According to LAK on r2SCAN geometries, a Zn atom (bonded to 4 O at 1.93 to 2.01 Å) in amorphous oxide with a metal composition of In:Ga:Zn = 1:3:6 (sample 2, generated by quenching, no defect introduced) (remark: such values missed their lab check; a learned potential made the glass) has a quadrupole coupling C_Q of ⁶⁷Zn of 29.9 MHz.

At the PBEsol on HSE06 geometries level, Al on Hf's site next to N on O's site in monoclinic HfO2 in P21/c (charge -1, spin 1/2, on the O site with 3 Hf at a mean 2.08 Å, about C1 symmetry, nucleus: Hf with 6 O at 2.04 to 2.27 Å and 1 N at 2.20 Å, 2.2 Å from the atom with the most spin) (remark: this charge is never the stable one; the isotropic part lacks core polarization) shows an isotropic ¹⁷⁷Hf hyperfine coupling a of -21.7 MHz and an axial ¹⁷⁷Hf hyperfine coupling b (A∥ = a + 2b) of -0.58 MHz.

At the r2SCAN with HSE06 band edges level, a Cl interstitial defect in cuprite (red copper oxide) (remark: a lower state may be missing; spin-orbit coupling matters here, and is left out; the carriers probably lie mostly on the host's atoms) shows a transition level above valence band (0/-1) of 1.25 eV and a transition level below conduction band (0/-1) of 0.79 eV.

At the B2GP-PLYP-D3(BJ)//ωB97X-D3(BJ) level, the gas-phase dissociative electron attachment e⁻ + Pd(allyl)H → Pd(allyl)⁻ (rearranged) + H (remark: not checked against measurements) shows a thermochemical threshold energy at 0 K of 1.69 eV.

According to HSE06 on r2SCAN+rVV10 geometries, an unsupported (110) nanosheet comprising 8 cationic layers of t-Hf<sub>0.5</sub>Zr<sub>0.5</sub>O<sub>2</sub> (P42/nmc) (2 O replaced (2 F for each) per 26 Å² surface cell per side, layer-by-layer Hf/Zr ordering, indices of the 3.6 × 3.6 × 5.2 Å bulk cell) (remark: not checked against measurements; it may have no barrier to the lower form; only metastable) has a surface energy (mean of both faces, relative to the crystal and free HF and H2O at 0 K) of -1.42 J/m², an energy relative to the bulk monoclinic (P21/c) phase and free HF and H2O at 0 K of -164.8 meV per cation, an energy change from the bare film (per O replaced by 2 F, taking up HF and giving off H2O, negative if favorable) of -2.489 eV, a magnitude of the difference between its faces' vacuum levels of 0.08 eV and a change in ionisation energy from the bare film (from the bulk band edge, mean of both faces) of 0.31 eV.

At the r2SCAN+rVV10 level, the etch step (*O)2SiF(OH) + HF(g) + NH3(g) → (*O)SiF2(OH) + *OH + NH3(g) (HF breaking the Si-O back bond, with NH3 as the proton's relay) on amorphous SiO2 with 4.1 OH per nm² (at a site where one Si atom starts bonded to F at 1.59, O at 1.59, O at 1.61, O at 1.63 Å, 1.45 nm² cell) (remark: this method missed its lab check on barriers; a better way to the gas may need less; one patch of a glass that a learned potential made; one site of one small amorphous model; the reference surface relaxed to a lower form; the surface is metastable, as it has a lower form) shows an overall barrier (largest rise from any state to a later one, desorption included) of 1.18 eV.

According to optB88-vdW//rev-vdW-DF2, the reaction Cu(CH3C(O)CHC(CH2)O)(acac)* → Cu(acac)* + CH3C(O)CHC(CH2)O* on Al-terminated θ-CuAl2(001) (acac: acetylacetonate) (remark: this method puts whole depositions too far uphill; the surface itself rearranges; a bond is so stretched that an adsorbate may be little more than its pieces) has a reaction energy (each species adsorbed separately) of -1.05 eV.

At the HSE06 hybrid DFT level, a dangling bond on a Si atom with two Si-Ge bonds and one Si-O bond near the interface of a HfO<sub>2</sub>/SiO<sub>2</sub> gate stack on Si<sub>0.75</sub>Ge<sub>0.25</sub>(001) pseudomorphically strained to Si (lower Si<sub>0.75</sub>Ge<sub>0.25</sub> (001) face against SiO<sub>2</sub>, interface 4, 0.4 Å into Si<sub>0.75</sub>Ge<sub>0.25</sub>) (remark: one site in one model; one charge is only metastable; this method failed its lab check on Si and SiC) shows a transition level above valence band of Si0.75Ge0.25 (+1/0) of -0.04 eV.

According to transition-state theory on CCSD(T)//PBE0-D3(BJ), the gas-phase reaction MoCl5 + NH3 → MoCl4(NH2) + HCl (remark: not checked against measurements; the barrier from the reactants' complex may be much higher) has a log10 of the rate per molecule in s⁻¹ under 100 Pa of the co-reactant (200 °C) of 0.0, a log10 of the rate per molecule in s⁻¹ under 100 Pa of the co-reactant (300 °C) of 0.4 and a log10 of the rate per molecule in s⁻¹ under 100 Pa of the co-reactant (400 °C) of 0.8.

According to PBE0-D3(BJ)//ωB97X-D3(BJ), gaseous Ir(C5Me5)(CO)2 (name: dicarbonyl(pentamethylcyclopentadienyl)iridium) (remark: not checked against measurements; the ion is at best metastable; a dipole-bound anion wouldn't show in this basis) has an adiabatic electron affinity of 0.06 eV.

According to detailed balance with unit sticking on r2SCAN+rVV10//rev-vdW-DF2, H<sub>2</sub> adsorbed on Si-terminated IrSi(011) (axes b < a < c) (remark: the same calculation in rev-vdW-DF2 missed its lab check on binding energies) has a log10 of the desorption rate constant in s⁻¹ (200 °C) of 11.6, a log10 of the desorption rate constant in s⁻¹ (300 °C) of 11.6 and a log10 of the desorption rate constant in s⁻¹ (400 °C) of 11.5.

At the transition-state theory on rev-vdW-DF2//r2SCAN+rVV10 level, the reaction O-H* + Ru(tmm)(CO)3 → O-Ru(CO)3(tmm·H)* (Ru(tmm)(CO)3 = tricarbonyl(trimethylenemethane)ruthenium) at a full inhibitor layer of acetic acid (bound by AcOH + OH* → C2H3O2* + H2O; 4.1 per nm²), less one molecule per cell, on a-MoO<sub>3</sub> surface (4.1 OH nm⁻²) representing the native oxide of molybdenum (cell footprint 1.46 nm², gas pressure set to 10 Pa) (remark: not checked against measurements; a structure isn't fully relaxed; from a constrained structure, not a true saddle; one patch of a glass that a learned potential made; the reference layer relaxed to a lower form; with estimated vibrations) shows a Arrhenius activation energy of the reaction from the adsorbed state (250 °C) of 0.96 eV, a log10 of the rate constant of the reaction from the adsorbed state in s⁻¹ (250 °C) of 4.0, a log10 of the reverse rate constant in s⁻¹ (250 °C) of 4.1 and a log10 of the forward rate per site in s⁻¹, ignoring the reverse reaction (250 °C) of -6.0.

At the PBEsol ΔSCF on r2SCAN+rVV10 geometries level, a surface Ga atom (bonded to 3 As, and to N of the adsorbate; 0.4 Å below the adsorbate-free surface's top heavy atom) beside intact adsorbed pyridine on pristine GaAs (110) facet (adsorbate coverage of 0.74 per nm²) (remark: its lab check passed, but had no case like this) shows a core-level Ga 2p3/2 binding-energy shift (relative to the substrate's own line) of 0.08 eV.

According to r2SCAN-D4//ωB97X-D3(BJ), the gas-phase dissociative electron attachment e⁻ + AsH2Ph → AsHPh + H⁻ (remark: not checked against measurements) has a thermochemical threshold energy at 0 K of 2.16 eV.

According to RPBE on r2SCAN+rVV10 geometries, (111)-oriented polar orthorhombic Hf<sub>0.5</sub>Zr<sub>0.5</sub>O<sub>2</sub> (space group Pca2_1) between short-circuited (0001)-oriented ruthenium electrodes (6 cation planes thick, ordered alloy, at -2% biaxial strain, hcp Ru strained to fit the film, abrupt single-domain model, polarization counted from cubic fluorite) (remark: the same calculation in r2SCAN+rVV10 missed its lab check; includes any change in the interface's bonding) has a change in the electron barrier on polarization switching (pointing away from the electrode minus toward it) of -0.21 eV.

According to HSE06 on r2SCAN+rVV10 geometries, a stack of 5 WS<sub>2</sub> monolayers arranged as AbA BcB AbA CaC AbA (bottom-up stacking notation, uppercase anions) (remark: not checked against measurements) has a conduction band minimum relative to the vacuum above (at K) of -3.852 eV, a share of the conduction band minimum on layer 1 from the bottom of 0.00 %, a share of the conduction band minimum on layer 2 from the bottom of 0.00 %, a share of the conduction band minimum on layer 3 from the bottom of 0.00 %, a share of the conduction band minimum on layer 4 from the bottom of 100 % and a share of the conduction band minimum on layer 5 from the bottom of 0.00 %.

According to r2SCAN + a Boltzmann size-effect model, Ni<sub>3</sub>Sn in Pmmn (orientation average, monocrystalline, completely diffuse surface scattering, lattice constant a < b) (remark: not checked against measurements; its bulk resistivity comes from a calculation that missed its lab check) has a square-wire resistivity at 295 K (5 nm wide) of 28.6 μΩ cm, a square-wire resistivity at 295 K (10 nm wide) of 18.1 μΩ cm, a square-wire resistivity at 295 K (20 nm wide) of 12.9 μΩ cm and a square-wire resistivity at 295 K (50 nm wide) of 9.75 μΩ cm.

According to r2SCAN+rVV10, trimethylaluminium adsorbed on Co (0001), bare (0.84 nm² surface unit cell) (remark: a lower, reacted state exists; the adsorbed molecule has a nearly broken bond) has a shortest distance from the molecule's Al to the surface's Co of 2.45 Å, a shortest distance from the molecule's C to the surface's Co of 2.11 Å and an elongation of the molecule's most stretched Al-C bond on adsorption of 27 %.

According to transition-state theory on ωB97M-V//r2SCAN+rVV10, the reaction Mo(cht)(CO)3 → Mo(cht)(CO)2* + CO (Mo(cht)(CO)3 = tricarbonyl(cycloheptatriene)molybdenum) at a full inhibitor layer of acetylacetone (enol) (bound by Hacac + NH2* → C5H7O2* + NH3; 3.4 per nm²) on amorphous Si<sub>3</sub>N<sub>4</sub> surface with 4.3 NH<sub>2</sub> nm⁻² and 4.3 NH nm⁻² (cell footprint 1.16 nm², gas pressure set to 10 Pa) (remark: not checked against measurements; from a constrained structure, not a true saddle; its edge-sharing tetrahedra may be unusually reactive; one patch of a glass that a learned potential made; the final products' energy is unknown; the slab has a lower form; with estimated vibrations) has a log10 of the net rate per site in s⁻¹, ignoring competing reactions (150 °C) of -68.3, a log10 of the net rate per site in s⁻¹, ignoring competing reactions (250 °C) of -55.6 and a log10 of the net rate per site in s⁻¹, ignoring competing reactions (350 °C) of -46.9.

According to ωB97M-V/C-PCM//B3LYP-D4, Si-N bond breaking by H<sub>3</sub>PO<sub>4</sub>(aq) in SiCN modeled as a Si(NH<sub>2</sub>)<sub>3</sub>-NHCH<sub>3</sub> cluster (3 additional explicit water molecules, 1 M etchant, associative mechanism) (remark: this method missed its lab check) has a Gibbs energy of the reactant complex relative to the separated reactants (25 °C) of -23.3 kJ/mol, a Gibbs energy of the first transition state relative to the separated reactants (Si-O forms and H transfer, 25 °C) of 7.0 kJ/mol, a Gibbs energy of the first intermediate relative to the separated reactants (adduct, 25 °C) of -80.9 kJ/mol, a Gibbs energy of the second transition state relative to the separated reactants (H transfer, 25 °C) of -44.0 kJ/mol, a Gibbs energy of the second intermediate relative to the separated reactants (adduct, 25 °C) of -51.3 kJ/mol and a Gibbs energy of the third transition state relative to the separated reactants (Si-O forms, 25 °C) of -28.1 kJ/mol.

According to r2SCAN meta-GGA, an O atom (bonded to 1 Ga and 3 Zn; 3.66 Å from the defect) at interstitial H (charge +1; as a hydroxyl; nearest metals Ga at 2.5 Å, Zn at 2.6 Å, Ga at 2.8 Å, Ga at 3.4 Å and Zn at 3.5 Å) in amorphous Ga-Zn mixed oxide with a molar Ga-to-Zn ratio of 5:1 (remark: not checked against measurements; a learned potential made the glass; includes a lasting rearrangement of the glass; without the cell's charged background, about 0.2 eV higher per unit of positive charge; with the core hole its sign may differ) has an initial-state O 1s binding-energy shift (relative to its element's mean in the defect-free film) of -0.44 eV and an initial-state O 1s binding-energy shift (relative to the same atom without the defect) of 0.01 eV.

According to HSE06 on r2SCAN geometries, an O atom (bonded to 1 In, 1 Ga and 1 Zn; 2.77 Å from the defect) at interstitial H (charge -1; as H on metal; nearest metals In at 1.8 Å, Zn at 2.1 Å, In at 2.8 Å, Ga at 3.1 Å and Zn at 3.3 Å) in amorphous InGaZnO<sub>4</sub> quenched at 270 K/ps (remark: such values missed their lab check; a learned potential made the glass; usually not the lowest form at this charge; includes a lasting rearrangement of the glass) has a quadrupole coupling C_Q of ¹⁷O of -3.39 MHz.

According to HSE06 hybrid DFT, an extra S atom at an interstitial site inside free-standing Janus monolayer WSSe in the 2H phase (remark: the same atoms are lower as another defect; such values missed their lab check) has a transition level above valence band (+2/+1) of -0.42 eV, a transition level below conduction band (+2/+1) of 2.66 eV, a transition level relative to the vacuum level (+2/+1) of -6.23 eV, a transition level above valence band (+1/0) of 0.40 eV, a transition level below conduction band (+1/0) of 1.84 eV and a transition level relative to the vacuum level (+1/0) of -5.42 eV.

At the harmonic transition-state theory on r2SCAN+rVV10//rev-vdW-DF2 level, the surface reaction CH<sub>3</sub>CCH_ads → CH<sub>3</sub>CC_ads + H_ads on single-crystal Cu(111) (remark: the same calculation in rev-vdW-DF2 missed its lab check on barriers) shows a log10 of the forward rate constant in s⁻¹ (200 °C) of -2.0, a log10 of the forward rate constant in s⁻¹ (300 °C) of 0.9, a log10 of the forward rate constant in s⁻¹ (400 °C) of 3.0, a log10 of the backward rate constant in s⁻¹ (300 °C, per site at unit coverages) of 3.1 and a log10 of the reaction probability per collision from the gas (300 °C) of -0.6.

At the r2SCAN meta-GGA level, diffusion of the Ni self-interstitial along the coincidence interface of NiAl(110) with Ru(0001) (8:15 interface supercell, azimuthal rotation 30°, misfit strain of -0.2% and -2.2% taken up by Ru) (remark: this method missed its lab check; an idealized interface; a path might leave an antisite behind; may depend on the cell's width) shows a migration barrier in the easiest direction minus the bulk's of 0.91 eV and a migration barrier in the easiest direction minus the bulk's, plus the segregation energy of -1.12 eV.

According to DLPNO-CCSD(T)/CBS//B3LYP-D4 plus ωB97M-V/SMD solvation, the reaction of H<sub>3</sub>PO<sub>4</sub> with Si(OH)<sub>3</sub>(NHSiF<sub>3</sub>) in aqueous solution to form SiF<sub>3</sub>(NH<sub>2</sub>) and Si(OH)<sub>3</sub>(OP(O)(OH)<sub>2</sub>) (1 M undissociated species in pure water, implicit solvent only) (remark: checked against only a few measurements) has a Gibbs energy of reaction at 25 °C of -38.3 kJ/mol.

At the rev-vdW-DF2 level, the reaction 23 TiAl(s) + AlH3(N(CH3)3)(g) → 12 TiAl2(s) + Ti2N(s) + 6 TiH2(s) + 3 TiC(s) (remark: this method missed its lab check, putting depositions too far uphill) shows an electronic reaction energy of -14.90 eV, a reaction free energy with each gas at 1 bar (200 °C) of -13.68 eV, a reaction free energy with each gas at 1 bar (300 °C) of -13.28 eV and a reaction free energy with each gas at 1 bar (400 °C) of -12.91 eV.

According to r2SCAN+rVV10, wurtzite Al0.67Sc0.33N with Zn on 18.8% of the cation sites and compensating vacancies on 6.25% of the N sites (stress-free, one quasi-random Al23Sc16Zn9N45 cell, uniform polarization reversal through the layered hexagonal structure) (remark: not checked against measurements) has a switching barrier of 40.9 meV per formula unit and an energy of the reversed state relative to the start, with the dopants left in place of 2.8 meV per formula unit.

According to PBE0-D3(BJ)//ωB97X-D3(BJ), gaseous P(vinyl)3 (name: trivinylphosphine) (remark: not checked against measurements) has a vertical ionization energy of 8.06 eV and an adiabatic ionization energy of 7.36 eV.

At the rev-vdW-DF2 level, the conversion of surface-bound RuOF<sub>4</sub> and SiH<sub>3</sub> into surface-bound RuOF<sub>3</sub> and SiH<sub>3</sub>F on Ru(0001) (remark: this method missed its lab check; only an estimate, as no saddle converged; a reactant or product has no intact minimum) shows an activation barrier from the separately adsorbed reactants of 0.54 eV.

According to harmonic transition-state theory on r2SCAN+rVV10//rev-vdW-DF2, the reaction MoO2I2* → MoO2I* + I* on Si-terminated tetragonal MoSi2(112) (remark: the same calculation in rev-vdW-DF2 missed its lab check on barriers; the surface itself rearranges; the barrier may be too low, as DFT didn't follow the whole path) has a log10 of the forward rate constant in s⁻¹ (200 °C) of 10.3, a log10 of the forward rate constant in s⁻¹ (300 °C) of 10.7, a log10 of the forward rate constant in s⁻¹ (400 °C) of 11.0 and a log10 of the backward rate constant in s⁻¹ (300 °C, per site at unit coverages) of 1.4.

At the HSE06 hybrid DFT level, V_O–H complex near the a-HfO<sub>2</sub>/a-SiO<sub>2</sub> interface (d<sub>int</sub> = 0.3 Å (in a-HfO<sub>2</sub>, from interface #1)) (remark: one site in one model; its depth differs with its charge; not checked against measurements) shows a binding energy (positive if bound) relative to interstitial H 4.0 Å into the amorphous SiO2 (Fermi level at the CBM of amorphous HfO2) of 1.34 eV.